[DFT (r2SCAN)] CeOs4B4 (P42/n), at 600 K: median free path (heat carriers) = 34 nm, median speed (heat carriers) = 2.5 km/s, median lifetime (heat carriers) = 14 ps
[DFT (r2SCAN)] BiAsO4 (I41/a): percent change of axes for 1 percent of volume (a) = 0.26, percent change of axes for 1 percent of volume (c) = 0.48
[r2SCAN+rVV10] WTeSe (P-3m1): vibrational free energy (50 K) = 30 meV/atom, vibrational free energy (100 K) = 26 meV/atom, vibrational free energy (200 K) = 7 meV/atom, vibrational free energy (298 K) = -23 meV/atom, vibrational free energy (600 K) = -158 meV/atom, vibrational free energy (1000 K) = -397 meV/atom
[DFT (r2SCAN)] SrPd2As2 (I4/mmm): phonon energy below which half of the resistivity at 77 K lies = 6.3 meV
[HSE06+SOC] TlAgI2 (I4/mcm), n-type carriers: Seebeck coefficient at 300 K (doping 1e+18 per cm³) = -401 μV/K, Seebeck coefficient at 300 K (doping 1e+19 per cm³) = -211 μV/K, Seebeck coefficient at 300 K (doping 1e+20 per cm³) = -70 μV/K
[r2SCAN+SOC] Na3AlF6 (Immm), holes: Seebeck coefficient at 900 K (doping 1e+18 per cm³) = 899 μV/K, Seebeck coefficient at 900 K (doping 1e+19 per cm³) = 701 μV/K, Seebeck coefficient at 900 K (doping 1e+20 per cm³) = 502 μV/K, Seebeck coefficient at 900 K (doping 1e+21 per cm³) = 304 μV/K
[r2SCAN+U+rVV10] MgV8O20 (Pm): rms displacement along one axis at 298 K (Mg) = 0.102 Å, rms displacement along one axis at 298 K (V) = 0.086 Å, rms displacement along one axis at 298 K (O) = 0.112 Å
[DFT (r2SCAN)] Tm6UO12 (R-3), at 300 K: cubic forces at classical thermal displacements percent of harmonic = 14, four phonon percent of heat carrying phonons scattering = 14, tunnelling percent of conductivity = 8
[r2SCAN+SOC] Cu2Nb8O21 (C2/m) (remark: The undoped crystal's own electrons and holes change the coefficient by 10 μV/K or more up to 10¹⁸ per cm³ at 600 K and up to 10¹⁹ at 900 K, and the second set's often at heavier doping and lower temperature too. Those values, of which some even have their sign reversed, hang on the gap, and on giving electrons and holes the same relaxation time. r2SCAN usually makes a gap too narrow. HSE06 gives these bands a gap of 2.09 eV; The holes are so heavy that they may hop rather than move in bands, which the calculation assumes): undoped conductivity over relaxation time (600 K) = 0.00070 ×10¹⁸ per Ω m s, undoped conductivity over relaxation time (900 K) = 0.022 ×10¹⁸ per Ω m s
[r2SCAN+SOC] Y2SnF8 (C2/m), holes: highest power factor over relaxation time (300 K) = 8.6 ×10¹⁰ W/(m K² s), highest power factor over relaxation time (600 K) = 14 ×10¹⁰ W/(m K² s), highest power factor over relaxation time (900 K) = 18 ×10¹⁰ W/(m K² s)
[r2SCAN+SOC] orthorhombic SrPbO3 (Pnma), holes (remark: The undoped crystal's own electrons and holes change the coefficient by 10 μV/K or more up to 10¹⁹ per cm³ at 900 K, and the second set's often at heavier doping and lower temperature too. Those values hang on the gap, and on giving electrons and holes the same relaxation time. r2SCAN usually makes a gap too narrow. HSE06 gives these bands a gap of 1.36 eV): Seebeck coefficient at 900 K (doping 1e+18 per cm³) = 200 μV/K, Seebeck coefficient at 900 K (doping 1e+19 per cm³) = 590 μV/K, Seebeck coefficient at 900 K (doping 1e+20 per cm³) = 406 μV/K, Seebeck coefficient at 900 K (doping 1e+21 per cm³) = 210 μV/K
[DFT (r2SCAN)] γ-AlH3, at 300 K: lattice thermal conductivity within one 100 nm grain (a) = 4.8 W/(m K), lattice thermal conductivity within one 100 nm grain (b) = 7.3 W/(m K), lattice thermal conductivity within one 100 nm grain (c) = 14 W/(m K)
[r2SCAN+rVV10 and r2SCAN] BaLa2Ge2S8 (Cc): strongest infrared line = 232 cm-1, strongest infrared line's intensity = 405 km/mol, total infrared intensity = 4173 km/mol, highest polar longitudinal frequency = 425 cm-1
[DFT (r2SCAN)] La4Ge3S12 (R3c), at 300 K: frequency below which heat is carried (50%) = 38 cm-1, frequency below which heat is carried (90%) = 116 cm-1
[DFT (r2SCAN)] Cu6TaVS8 (P-4m2): nearest neighbours (V–S) = 2.20 Å, nearest neighbours (Cu–S) = 2.29 Å, nearest neighbours (Ta–S) = 2.31 Å
[HSE06+SOC] Sr2ZnSbP (Cmc21), n-type carriers: highest power factor over relaxation time (300 K) = 6.2 ×10¹⁰ W/(m K² s), highest power factor over relaxation time (600 K) = 12 ×10¹⁰ W/(m K² s), highest power factor over relaxation time (900 K) = 18 ×10¹⁰ W/(m K² s)